With DFT-r2SCAN, we obtain for Si in P6$_1$22, No. 178 a density ρ of 2.13 g/cm3, a decomposition energy (negative if stable) of 74 meV atom⁻¹ and a cohesive energy per atom of 4.59 eV per atom. In experiments on Si (Fd-3m), the density is 2329 kg/m³ (293 K) and the cohesive energy is 450 kJ/mol, or 4.66 eV per atom (enthalpy of sublimation).

With DFT-PBE, we obtain for Ga2 Nb3 in P4/mbm, No. 127 (non-spin-polarized) a density ρ of 8.19 g/cm3, a cohesive energy per atom of 5.61 eV per atom and a density of states at the Fermi energy of 0.40 per eV per atom.

Calculations on Fe1 Mn1 Sb2 in P$\bar{3}$m1, No. 164 with DFT-PBE yield a density ρ of 7.99 g/cm3, a decomposition energy (negative if stable) of 28 meV atom⁻¹, a cohesive energy per atom of 3.54 eV per atom and a density of states at the Fermi energy of 0.54 per eV per atom.

With DFT-r2SCAN, we obtain for alpha-MnAs in P6$_3$/mmc, No. 194 a density ρ of 6.20 g/cm3 and a decomposition energy (negative if stable) of -65 meV atom⁻¹. Experimentally, it has a density of 6.18 g/cm³.